First-principles data

NiSi (Pnma, no. 62), iridium dopant on a silicon site, rich limits from the elemental reference phases or the onset of spontaneous vacancy formation, neglecting secondary compound phases / RPBE on r²SCAN geometries (remark: not checked against measurements) / heat of solution of bulk iridium at the Ni-rich limit 1.01 eV / heat of solution of bulk iridium at the Si-rich limit 1.94 eV
single H2O inserted into amorphous In-Ga-Zn oxide (1:2:1 cation ratio) as an intact molecule or an OH pair, at a site beside a void where it rests at charge 0 as two hydroxyls, with O bonded to Ga at 1.96 Å, Ga at 1.98 Å, and O bonded to In at 2.22 Å, In at 2.27 Å, In at 2.28 Å, Fermi level at the conduction band minimum, against water vapour / r2SCAN (remark: a learned potential made the glass; not checked against measurements, and a related check on crystals missed; without dispersion; one site in one model) / E<sub>f</sub> (q = 0) -1.78 eV
Ni atom inserted into amorphous MgSiO<sub>3</sub>, defect charge 0, energetically preferred site of each cell, arithmetic mean over cells / r²SCAN+rVV10 on r²SCAN geometries (remark: not checked against measurements; a learned potential made the glass; the glass settled further in some cells) / solution energy with bulk nickel as the reference state 2.33 eV / incorporation energy relative to an isolated Ni atom -2.52 eV
the gas-phase protolysis TaCl5 + CH3SH → Ta(CH3S)Cl4 + HCl / ωB97M-V//ωB97X-D3(BJ) (remark: this method missed its lab check on transition metals' reaction enthalpies) / enthalpy change from reactants to products at 298 K 21.0 kJ mol⁻¹ / molar Gibbs energy change on reaction at 100 °C and a pressure of 1 bar 26.3 kJ mol⁻¹ / molar Gibbs energy change on reaction at 200 °C and a pressure of 1 bar 27.7 kJ mol⁻¹ / molar Gibbs energy change on reaction at 300 °C and a pressure of 1 bar 29.1 kJ mol⁻¹ / molar Gibbs energy change on reaction at 400 °C and a pressure of 1 bar 30.3 kJ mol⁻¹
wurtzite GaN, complex formed by a fluorine dopant on a nitrogen site and a germanium dopant on a gallium site, total magnetization (μB): 0 for q = +3, 1 for q = +2 / HISS (remark: one charge is never the lowest (negative U); the pair isn't bound at some charges; one vibration describes it poorly; the carrier changes its orbital on the way; such barriers missed their lab check, and real ones can be far lower) / E<sub>b</sub>,p (classical, CC diagram, q = +2 before capture) 0.04 eV
Cu-decorated Σ9 (221)[1-10] symmetric tilt grain boundary in fcc Ir, solute coverage of 1.13 nm⁻² / RPBE (remark: the same calculation in r2SCAN missed its lab check) / energy change on moving the solute from its most stable bulk Ir site to the most stable segregation site (negative if bound) -0.21 eV
AlH adsorbed on Al/Cu-terminated θ-CuAl2(101) / rev-vdW-DF2 / adsorbate net charge from Bader charge analysis 0.36 e / ΔΦ upon adsorption (1 adsorbate per 1.41 nm²) 0.11 eV / wavenumber of the stiffest harmonic adsorbate mode 1796 cm⁻¹
nitrogen on the oxygen site near the interface of a-HfO<sub>2</sub> on a-InGaZn<sub>4</sub>O<sub>7</sub>, 4.0 Å into the amorphous InGaZn4O7 from interface 2, at a site bonded to 1 Ga + 2 Zn, Fermi level at the VBM of amorphous InGaZn4O7, against N2 molecules and O2 molecules / r2SCAN (remark: one site in one model; not checked against measurements) / E<sub>f</sub> (q = +3) 2.21 eV / E<sub>f</sub> (q = +1) 3.71 eV / E<sub>f</sub> (q = 0) 4.47 eV
Cu (Fm-3m, no. 225), Ge impurity on the (100) surface, one Ge solute per 7.6 Å of ledge, unreconstructed vicinal (9 -1 1) face with ledges along [011] and terraces 11.4 Å across, energy zero taken as Ge embedded mid-terrace in the top layer, replacing one Cu / PBEsol (remark: not checked against measurements) / E<sub>site</sub> (solute replacing Cu at the step edge) -0.17 eV / site energy E<sub>site</sub> of an impurity substituting for an outermost-layer Cu atom at the bottom of the step 0.18 eV / site energy of the solute adsorbed at the step, with a bulk reservoir for the extra copper atom 0.10 eV / E<sub>site</sub> (solute adatom on the terrace, μ_Cu = E<sub>bulk</sub> per atom) 0.42 eV
OH-terminated α-cristobalite SiO<sub>2</sub>(101) with 4.9 single Si-OH groups per nm², band of the skeletal bend at N bonded to two C and Mo (mixed with the skeletal bend at Mo bonded to three N and O; torsion of CH3 bonded to N; one mode per cell) at the reacting site before the step O-Mo(NMe2)3* → O-MoH(NMe2)2* + MeN=CH2 (earlier: Mo(NMe2)4 binds at O-H and loses NMe2 as HNMe2), supercell cross-section 1.6 nm² / PBEsol (remark: not checked against measurements; less sure, as it couples to atoms that were held) / out-of-plane IR intensity per cell 3.0 km/mol
Ru (P6<sub>3</sub>/mmc, no. 194), Mo_Ru-N_i pair, supercell, N<sub>sites</sub> = 96 / r2SCAN / distance between the molybdenum and nitrogen atoms in the most energetically favorable arrangement found 2.02 Å
Cl diffusion along the coincidence interface of Mo(110) with bcc Ta(110), 9:8 surface cells in registry, relative rotation 19.5°, tantalum strained by 1.1% and 1.1% / RPBE (remark: the same calculation in r2SCAN missed its lab check; an idealized interface; an atom of the conductor has entered the other material) / energy of substitutional Cl relative to the lowest-energy Cl configuration there 0.00 eV
bare monoclinic HfO2(-111), N atom (bonded to H, C and Si, and to Hf of the surface; donating an H bond to O; one of 2 alike) of intact adsorbed SiH2(NHtBu)2, coverage 0.76 per nm² / PBEsol ΔSCF on r²SCAN+rVV10 geometries (remark: not checked against measurements; at best metastable, as a reacted form is lower) / core-level N 1s binding-energy shift (relative to N bonded to H, C and Si in gaseous SiH2(NHtBu)2) -0.17 eV
bare β-Si3N4(10-10), Cl atom (bonded to Si of the surface) of reacted HCl (split into Cl (on Si) and H (on N)), coverage 0.76 per nm² / HSE06 ΔSCF on r²SCAN+rVV10 geometries (remark: its lab check passed, but had no case like this; other products may be lower) / Cl 2p3/2 BE (vs. E<sub>vac</sub> of the adsorbate-free surface, one-point calibration to experiment) 205.45 eV
regular Sn-Al bond with added F near the interface of amorphous Al2O3 on SnO(001), 0.7 angstroms inside the SnO from interface 1 / HSE06+D3(BJ) (remark: one site in one model; one charge is only metastable; the passivant doesn't stay bonded at the defect; this method missed its lab check) / trap energy E<sub>T</sub> − E<sub>V</sub> for the +1/-1 transition, with respect to the SnO valence band -0.12 eV
NiAl (Pm-3m), Re migration by the vacancy mechanism, on Al's site, paired with a vacancy of Al / r2SCAN (remark: not checked against measurements; an upper bound; activation energies built on it missed their lab check) / E<sub>m</sub> (3D) 2.26 eV / highest transition-state energy among the impurity hops, referenced to the ground-state impurity–vacancy complex 1.69 eV